Simulation summary

SrMgPd, (100)-oriented film, around 8 angstroms thick, outermost palladium swapped out for nickel by DFT-HSE06 → density of states within about 0.2 eV of the Fermi level 0.349 states/eV per atom